Simulation summary

1. Pb3ZrHf2O9 [Cmm2]: PBE m_h* (harmonic average over directions) 0.627 mₑ
2. ordered PbS0.4Se0.2Te0.4 [I4mm]: MS2 m_h* (harmonic average over directions) 0.326 mₑ
3. Rb5LiS6 [Amm2]: PBE (remark: doubtful) m_h* (harmonic average over directions) 3.929 mₑ
4. ordered PbS0.4Se0.4Te0.2 [I4mm]: PBE m_h* (harmonic average over directions) 0.191 mₑ
5. SnGeSiO6 [P2]: PBE (remark: doubtful) m_h* (harmonic average over directions) 2.997 mₑ
6. matlockite-type BaFCl [P4/nmm], at 3 GPa: PBEsol m_h* (harmonic average over directions) 1.277 mₑ
7. Au2CdSiS4 [I-42m], pressure: 4 GPa: r2SCAN m_h* (harmonic average over directions) 0.312 mₑ
8. NaBe2BO3F2 [R32]: r2SCAN (remark: doubtful: it relaxed to a cell whose proportions differ from the given one's by over 8%) m_h* (harmonic average over directions) 2.377 mₑ
9. GaMgInO4 [R3m], pressure: 7.5 GPa: PBEsol (remark: doubtful) m_h* (harmonic average over directions) 2.469 mₑ
10. VReSe4, sheet: r2SCAN m_h* (harmonic average over directions) 1.454 mₑ
11. Y2Al5BN8 [P3m1], pressure: 9 GPa: PBE m_h* (harmonic average over directions) 0.834 mₑ
12. PbBr2 [P42/mnm], +1% (001) biaxial strain: r2SCAN m_h* (harmonic average over directions) 0.801 mₑ
13. ordered Ge0.5Si0.5O2 [F-43m]: PBE (remark: doubtful) m_h* (harmonic average over directions) 1.718 mₑ
14. ZrTi2GeO8 [P2]: PBEsol (remark: doubtful) m_h* (harmonic average over directions) 3.836 mₑ
15. α-LiH2N [I-4], pressure: 6 GPa: GLLB-SC m_h* (harmonic average over directions) 2.982 mₑ
16. Ba6TiSiO10 [I-42m]: PBEsol (remark: doubtful) m_h* (harmonic average over directions) 1.162 mₑ